DFT results

We ran PBEsol+DMFT on tetragonal MgMnNi₄Au₂N₂ in I4/mmm, no. 139 (remark: not the ground state) and found that its maximum PM-phase persistent d-shell moment is 3.448 μ_B and its max. instantaneous d moment is 3.624 μ_B.

We ran PBEsol+DMFT on orthorhombic WNi₂ in Cmcm, no. 63 and found that its maximum PM-phase persistent d-shell moment is 0.036 μ_B, its max. instantaneous d moment is 1.046 μ_B and its QP mass enhancement is 1.193.

We ran PBEsol+DMFT on rhombohedral ZnBi₂TiO₆ in R3, no. 146 and found that its maximum PM-phase persistent d-shell moment is 0.030 μ_B and its max. instantaneous d moment is 1.180 μ_B.

We ran PBEsol+DMFT on orthorhombic NiAuIn in Imma, no. 74 (uniaxially strained by +1% along [010]) and found that its maximum PM-phase persistent d-shell moment is 0.077 μ_B, its max. instantaneous d moment is 0.980 μ_B and its QP mass enhancement is 1.304.

When cubic RhNiZn₂ in Fm3̄m, no. 225 is calculated with PBEsol+DMFT, the maximum PM-phase persistent d-shell moment is 0.082 μ_B, the max. instantaneous d moment is 1.014 μ_B and the QP mass enhancement is 1.340.

When tetragonal SrRuFeB₂ in I4̄m2, no. 119 is calculated with PBEsol+DMFT, the maximum PM-phase persistent d-shell moment is 1.155 μ_B, the max. instantaneous d moment is 1.962 μ_B and the QP mass enhancement is 2.728.

When Mg2NbZn3 in P4/mmm is calculated with PBEsol+DMFT, the maximum PM-phase persistent d-shell moment is 0.138 μ_B, the max. instantaneous d moment is 1.766 μ_B and the QP mass enhancement is 1.069.

We ran PBEsol+DMFT on cubic Nb₃Hg in Pm3̄n, no. 223 and found that its maximum PM-phase persistent d-shell moment is 0.234 μ_B, its max. instantaneous d moment is 1.765 μ_B and its QP mass enhancement is 1.168.